| crystal | symmetry | theory | result |
|---|---|---|---|
| beta-strontium bromide | Fm-3m | hybrid DFT (HSE06) | theoretical band gap 5.39 eV |
| monoclinic CrInBr3 | C2/c | r2SCAN+rVV10 | volume 29.0 Å³/atom |
| orthorhombic magnesium chromate | Cmcm | r2SCAN+U | net moment 0.00 μB/atom |
| La2Ce2Al3O10 | I4/mmm | DFT-PBE | largest atomic moment 0.87 μB; magnetisation 0.13 T; size of the spin polarisation at Fermi level 88 %; lead of parallel spins over the best other order 0.0 meV per magnetic atom |